DFT results

Calculations on the reaction Al* + NbF5(g) → [1 Nb in Al's place, with 2 F adsorbed]* + AlF3(g) at a top Al atom (originally bonded to 3 O) on bare (0001) surface of α-Al2O3 (1.37 nm² surface cell) with rev-vdW-DF2//r²SCAN+rVV10 (remark: not checked against measurements) yield a reaction energy of the conversion of -1.83 eV.